Calculated properties

a-SiO₂ (4.1 OH/nm²), band of the Mo-O stretch of O bonded to Mo (one mode per cell) at the reacting site after the step O-H* + O-MoOCl3* → (O)2MoOCl2* + HCl (earlier: MoOCl4 binds at O-H and loses Cl as HCl), cell covering 1.5 square nanometres | r2SCAN+rVV10 (remark: such values missed their lab check in r2SCAN+rVV10; one small patch, and a learned potential made the glass; the product may have lower forms) | ν̃_harm: 1062 cm-1 | harmonic wavenumber after deuteration (H → D): 1063 cm-1